1. La4As3F (Cmmm): r²SCAN+rVV10 La 5d partial density of states at the Fermi level per eV per La atom 0.64, La 4f partial density of states at the Fermi level per eV per La atom 0.086, As 4s partial density of states at the Fermi level per eV per As atom 0.002, As 4p partial density of states at the Fermi level per eV per As atom 0.069, F 2p partial density of states at the Fermi level per eV per F atom 0.037